Calculated properties

When B2 PbSe (under 2 GPa pressure) is calculated with DFT-LDA, the calculated band-gap energy is 0.00 eV. When PbSe (Fm-3m) at ambient pressure is measured, the band gap is 0.27 eV (approximate).